First-principles data

N2 adsorbed on Rh(111) precovered with 3.0 PF3 per nm², 1.01 nm² cell
functional: optB88-vdW//rev-vdW-DF2
remark: the same calculation in rev-vdW-DF2 missed its lab check on clean surfaces
chemisorption or physisorption energy (negative if bound): -0.68 eV
adsorption energy relative to that on the clean surface (positive = destabilized): -0.05 eV

MeOH adsorbed on GaN(10-10), with one F on each top Ga and one H on each top N, 1.01 intact molecules per nm²
functional: ωB97M-V//r²SCAN+rVV10
remark: not checked against measurements
E_slab+ads − E_slab − E_ads,free: -0.83 eV

IrCl(CO)3 adsorbed on the mixed aluminum/iridium-terminated (110) face of IrAl already covered with 7.8 hydrogen atoms per square nanometer, A = 1.02 nm²
functional: optB88-vdW//rev-vdW-DF2
remark: the same calculation in rev-vdW-DF2 missed its lab check on clean surfaces; a bond is so stretched that an adsorbate may be little more than its pieces; an adsorbed state may be short-lived
chemisorption or physisorption energy (negative if bound): -2.87 eV

MoF5 adsorbed on I-precovered (5.2 nm⁻²) Si-terminated Mo3Si(110), A = 1.35 nm²
functional: optB88-vdW//rev-vdW-DF2
remark: the same calculation in rev-vdW-DF2 missed its lab check on clean surfaces
chemisorption or physisorption energy (negative if bound): -2.23 eV

BCl3 on hydroxylated α-Al2O3(1-102) (4.1 terminal OH, 4.1 bridging OH per nm²), 0.82 intact molecules per nm²
functional: rev-vdW-DF2//r²SCAN+rVV10
remark: not checked against measurements
E_slab+ads − E_slab − E_ads,free: -1.61 eV

H2 adsorbed on Mo(110) already carrying 1.8 CH2CHCHCH2 adsorbates per square nanometre, A = 1.12 nm²
functional: rev-vdW-DF2
remark: this method missed its lab check on clean surfaces; the layer has a lower arrangement that the search missed
chemisorption or physisorption energy (negative if bound): -0.49 eV

Cl atom on the mixed Al/Rh-terminated RhAl(110) surface bearing 6.9 Al(CH3)/nm², A = 1.01 nm²
functional: RPBE//rev-vdW-DF2
remark: the same calculation in rev-vdW-DF2 missed its lab check on clean surfaces; the layer rearranges into a higher form than its reference, and a lower one may exist
chemisorption or physisorption energy (negative if bound): -2.07 eV
adsorption energy relative to that on the clean surface (positive = destabilized): 0.94 eV

NF3 adsorbed on bare β-Si3N4(0001), coverage 0.67 per nm², intact
functional: rev-vdW-DF2//r²SCAN+rVV10
remark: not checked against measurements; the surface is metastable, as it has a lower form; at best metastable, as a reacted form is lower in r2SCAN+rVV10
E_slab+ads − E_slab − E_ads,free: -0.46 eV

CH3CH2I on Ru(0001) precovered with C5HF6O2 (hfac) at 1.3 per nm², 1.59 nm² cell, hfac: hexafluoroacetylacetonate
functional: r²SCAN+rVV10//rev-vdW-DF2
remark: the same calculation in rev-vdW-DF2 missed its lab check on clean surfaces
chemisorption or physisorption energy (negative if bound): -1.91 eV

Hacac adsorbed on Al/Cu-terminated η2-CuAl(001) (axes b < c < a), Hacac: acetylacetone (enol)
functional: rev-vdW-DF2
remark: this method missed its lab check
chemisorption or physisorption energy (negative if bound): -2.40 eV
formation energy referenced to gas-phase CH4, H2O and H2: 2.90 eV

RuF5 adsorption on the Ru/Si-terminated CsCl-type RuSi(110) surface bearing 6.2 Cl per nm², A = 0.97 nm²
functional: rev-vdW-DF2
remark: this method missed its lab check on clean surfaces; the surface itself rearranges; an adsorbed state may be short-lived; the search may have missed a lower arrangement of the layer
chemisorption or physisorption energy (negative if bound): -2.92 eV
adsorption energy relative to that on the clean surface (positive = destabilized): 1.24 eV

SiI3N(CH3)2–TiSi2(131) adsorption system (Strukturbericht C54 substrate, Si/Ti termination, Miller indices in the a < b < c setting)
functional: optB88-vdW//rev-vdW-DF2
remark: the same calculation in rev-vdW-DF2 missed its lab check; an adsorbed state has a lower form, perhaps behind a barrier; some starts fell apart, so it may be short-lived
chemisorption or physisorption energy (negative if bound): -1.96 eV
E_f vs. CH4(g), NH3(g), SiH4(g), HI(g) and H2(g): -2.72 eV

CO2 adsorbed on low-cristobalite SiO2(101) with a surface F density of 4.9 nm⁻², 0.61 intact molecules per nm²
functional: HSE06-D3//r²SCAN+rVV10
remark: not checked against measurements
E_slab+ads − E_slab − E_ads,free: -0.21 eV

Ta(NtBu)(NEt2)3 adsorbed on Si0.5Ge0.5(100)-(2×1), with one Cl on each dimer atom, 0.41 intact molecules per nm²
functional: HSE06-D3//r²SCAN+rVV10
remark: not checked against measurements; the gap nearly closes, so it's sensitive to the cell and method; one random arrangement of the alloy
E_slab+ads − E_slab − E_ads,free: -0.79 eV

CoF2 on the mixed cobalt/silicon-terminated CoSi2 (110) surface
functional: optB88-vdW//rev-vdW-DF2
remark: the same calculation in rev-vdW-DF2 missed its lab check; some starts fell apart, so it may be short-lived
chemisorption or physisorption energy (negative if bound): -2.67 eV
formation energy (reference species: Co(s), HF(g), H2(g)): -0.43 eV

SiCl4 on tetragonal MoSi2(112), Si-terminated, precovered with N(CH3)2 (4.0 nm⁻²), A = 1.24 nm²
functional: RPBE//rev-vdW-DF2
remark: the same calculation in rev-vdW-DF2 missed its lab check on clean surfaces
chemisorption or physisorption energy (negative if bound): 0.31 eV
adsorption energy relative to that on the clean surface (positive = destabilized): 0.08 eV

Ir(MeCp)(chd) adsorbed on Ir(211) precovered with 1.6 (MeCp) per nm², 1.82 nm² cell, chd: 1,3-cyclohexadiene
functional: optB88-vdW//rev-vdW-DF2
remark: the same calculation in rev-vdW-DF2 missed its lab check on clean surfaces; an adsorbate's ring lies on the surface, and has nearly left its metal
chemisorption or physisorption energy (negative if bound): -2.95 eV

I/NiSi2(111) (adatom, Si-terminated surface, preadsorbed PF3 at 1.7 nm⁻²), A = 1.15 nm²
functional: rev-vdW-DF2
remark: this method missed its lab check on clean surfaces; an adsorbed state may be short-lived
chemisorption or physisorption energy (negative if bound): -2.62 eV
adsorption energy relative to that on the clean surface (positive = destabilized): -0.10 eV

Ru(CO)4 adsorbed on Al/Ru-terminated RuAl(110)
functional: optB88-vdW//rev-vdW-DF2
remark: the same calculation in rev-vdW-DF2 missed its lab check; a bond is so stretched that an adsorbate may be little more than its pieces; a ligand is bound by another atom than usual
chemisorption or physisorption energy (negative if bound): -4.97 eV
E_form using solid Ru and CH4, H2O and H2 gases as references: 3.60 eV

NiCl2 adsorbed on the mixed nickel/silicon-terminated (111) face of NiSi already covered with 6.9 chlorine atoms per square nanometer, A = 1.16 nm²
functional: optB88-vdW//rev-vdW-DF2
remark: the same calculation in rev-vdW-DF2 missed its lab check on clean surfaces; the layer rearranges into a higher form than its reference, and a lower one may exist
chemisorption or physisorption energy (negative if bound): -2.38 eV

RuCp2 adsorbed on bare InAs(110), coverage 0.64 per nm², intact
functional: r²SCAN+rVV10
remark: this method missed its lab check
E_slab+ads − E_slab − E_ads,free: -0.76 eV

AlBr3 on the Al-terminated (110) surface of D0₂₃ ZrAl3
functional: optB88-vdW//rev-vdW-DF2
remark: the same calculation in rev-vdW-DF2 missed its lab check
chemisorption or physisorption energy (negative if bound): -2.33 eV
formation energy (reference species: Al(s), HBr(g), H2(g)): -5.59 eV

CpH adsorbed on Al/Cu-terminated θ-CuAl2(101)
functional: optB88-vdW//rev-vdW-DF2
remark: the same calculation in rev-vdW-DF2 missed its lab check
chemisorption or physisorption energy (negative if bound): -0.69 eV
E_form using CH4 gas and H2 gas as references: 5.29 eV

W(NtBu)2(NMe2)2 adsorbed on Si(100)-(2×1), with one F on each dimer atom, coverage 0.42 per nm², intact
functional: ωB97M-V//r²SCAN+rVV10
remark: not checked against measurements; at best metastable, as a reacted form is lower in r2SCAN+rVV10
E_slab+ads − E_slab − E_ads,free: -1.14 eV

SiH(NMe2)3 adsorbed on amorphous HfO2 with 6.7 F per nm², 0.84 intact molecules per nm²
functional: r²SCAN+rVV10
remark: not checked against measurements; one small patch, and a learned potential made the glass; the surface is metastable, as it has a lower form
E_slab+ads − E_slab − E_ads,free: -2.09 eV

Zr(NEtMe)4 adsorbed on a free monolayer of MoS2, with one top S in 16 missing, 0.72 intact molecules per nm²
functional: HSE06-D3//r²SCAN+rVV10
remark: not checked against measurements; the gap nearly closes, so it's sensitive to the cell and method
E_slab+ads − E_slab − E_ads,free: -1.39 eV

MoCl5 adsorbed on fluorinated bixbyite Y2O3(111), with 3.1 bridging F per nm², coverage 0.52 per nm², intact
functional: r²SCAN+rVV10
remark: not checked against measurements
E_slab+ads − E_slab − E_ads,free: -3.33 eV